DFT results

Calculations on B on C's site next to B on Si's site in 4H-SiC (space group P63mc) (4H polytype, charge -1, spin 1/2, on the hexagonal site of Si and the quasi-cubic site of C, about Cs symmetry, nucleus: Si with 3 C at 1.89 to 1.91 Å and 1 B at 1.94 Å, 1.94 Å from the atom with the most spin) with r2SCAN on HSE06 geometries yield a net spin on the atom (in its Voronoi cell) of 0.008 electrons.